Computed values

zinc-blende SiGe(110), 9.8 Å slab, dangling bonds saturated with H / GLLB-SC / calculated band gap 1.68 eV; vs measured: Si0.5Ge0.5 (alloy, amorphous): optical gap = 1.45 eV (film, hydrogenated a-Si,Ge:H, about 50 at.% Ge, glow discharge, Tauc plot)
VNbS₄(010) (Cmmm, #65), d_slab = 8.3 Å / vdW-DF-cx (remark: doubtful: it includes the strain energy of another functional's geometry) / surface energy 0.56 J/m²
MgZnSiO₄ (Imma, #74) / DFT-PBEsol / lattice constant a 5.704 Å / lattice constant b 5.785 Å / lattice constant c 8.111 Å
AlInP₂ (P-4m2, #115) / DFT-PBEsol / bulk modulus 77 GPa